compound, space group, system, theory, remark, result
orthorhombic ordered W0.375Mo0.625, Pmmm, "neutral Mo-site vacancy (site 1 of 4), 32-atom simulation cell", r²SCAN, -, density of states within about 0.4 eV of the Fermi energy 0.551 states/eV per atom
monoclinic In3Al2GaN6, Cm, "neutral Al-site vacancy, 36-atom supercell, referenced to the pure elements", PBEsol, -, defect formation energy 8.83 eV
alpha′-FeCo, -, "(110) face, film thickness 8.0 Å", PET-OMat-S (machine-learned potential), -, surface energy per unit area 2.32 J/m^2
monoclinic ordered In0.5Ga0.5S0.5Se0.5, Cm, "atomically thin sheet, 2-layer stack", HSE06@PBE, doubtful, CBM depth below vacuum 4.10 eV
trigonal ordered TlAlS0.5Se1.5, P3m1, -, PBE+D3(BJ), -, cell volume per atom 26.7 Å³/atom
NbMoSe4, Pmma, -, PBE+rVV10L, doubtful: it includes the strain energy of another functional's geometry, E_form -0.74 eV/atom
trigonal ordered ZnS0.5Se0.5, P3m1, "neutral Se-on-S antisite, 36-atom supercell, referenced to the pure elements", PBE+D3(BJ), doubtful: it includes the strain energy of another functional's geometry, defect formation energy 0.65 eV
In2SeS, R3m, "sheet, 2 layers", PBE+D3(BJ), -, average electron effective mass 0.19 mₑ
Sc2LaAlO6, R3, "Ga substituting for Al, 1 in 4", WC, doubtful: it includes the strain energy of another functional's geometry, ΔE_sub 2.79 eV
hexagonal Li3Sb, P63/mmc, "Pb substituting for Li (9-fold site), 1 in 18", SevenNet-0 (machine-learned potential), -, ΔE_sub 1.18 eV
WC-type tungsten mononitride, -, "N-site O, 1 out of 18", r²SCAN, doubtful: it includes the strain energy of another functional's geometry, ΔE_sub -0.58 eV
tetragonal ordered Hf0.5Zr0.5Se2, I-4m2, "(100) face, film thickness 5.3 Å", HSE06, -, CBM depth below vacuum 4.77 eV
monoclinic CuGaSSe, Cc, "(010) face, film thickness 3.8 Å", SevenNet-0 (machine-learned potential), -, surface energy per unit area 0.28 J/m^2
Pd2Si, Fm-3m, "Ag substituting for Pd, 1 in 16", r²SCAN, -, lattice parameter along the a axis 5.710 Å; average of the 4 shortest interatomic distances from the doping site 2.539 Å; relative change in mean atomic volume 1.061 %
tetragonal lanthanum niobate, -, "(001) face, film thickness 11.5 Å", SCAN, -, CBM depth below vacuum 2.87 eV
tetragonal Ba2ZrPbO6, P4/mmm, "O-site As (next to 2 Pb), 1 out of 24", PBE, -, lattice parameter along the a axis 6.065 Å; c-axis lattice parameter 4.445 Å; average of the 2 shortest interatomic distances from the doping site 2.446 Å; relative change in mean atomic volume 4.344 %
zinc-blende aluminum nitride, -, "(110) face, film thickness 9.3 Å", r2SCAN+rVV10, -, surface energy per unit area 2.72 J/m^2
monoclinic MnZnCl4, C2/m, "atomically thin sheet, thickness 1 layer", rVV10, -, energy of cleavage 0.25 J/m^2
InGa2AlO6, R3, "Cd substituting for Al, 1 in 4", PBE, -, lattice parameter along the a axis 5.192 Å; c-axis lattice parameter 13.90 Å; average of the 6 shortest interatomic distances from the doping site 2.226 Å; relative change in mean atomic volume 2.939 %
orthorhombic ordered W0.5Mo0.5Si2, Cmmm, -, MACE-MPA-0 (machine-learned potential), -, lowest zone-centre optic mode frequency (negative when imaginary) 144.3 1/cm
theta-Al2O3, C2/m, "neutral H interstitial, 60-atom cell, O-rich", PBE, -, defect formation energy 3.10 eV
orthorhombic IrCu3Al5, Imm2, "(010) face, film thickness 13.0 Å", PBE, -, vacuum work function 4.34 eV
hexagonal TaPbSe2, P-6m2, "(11-20) face, film thickness 6.8 Å", SevenNet-0 (machine-learned potential), -, surface energy per unit area 0.54 J/m^2
Ga4Al3As7, Cm, "Bi substituting for As (site 3 of 7), 1 in 21", PBE0@PBE, -, theoretical max. energy gap near EF 1.899 eV; theoretical E_LUMO − E_HOMO 1.899 eV